1. AuN2Te (P-1), conduction electrons: HSE06 with spin–orbit coupling Seebeck coefficient at 300 K (doping 1e+18 per cm³) -628 μV/K, Seebeck coefficient at 300 K (doping 1e+19 per cm³) -430 μV/K, Seebeck coefficient at 300 K (doping 1e+20 per cm³) -235 μV/K, Seebeck coefficient at 300 K (doping 1e+21 per cm³) -71 μV/K